We ran r²SCAN on AgFe2F7 (space group P-1) and found that its formation energy is -2.3 eV/atom. We ran r²SCAN on a neutral Al vacancy in ThAl₄C₄ (space group P-3m1) (Al-rich) and found that its formation energy is 2.9 eV.